Q: What does optB88-vdW//rev-vdW-DF2 give for the reaction Ir(chd)* → Ir* + chd* on Ir(211) (chd: 1,3-cyclohexadiene) (remark: the same calculation in rev-vdW-DF2 missed its lab check; the barrier may be too low, as DFT didn't follow the whole path; the barrier may be far too high, as the path may not begin at the reactant's lowest pose; the saddle is mainly another motion than the bond's breaking)?
A: The activation energy from the adsorbed reactant is 0.97 eV.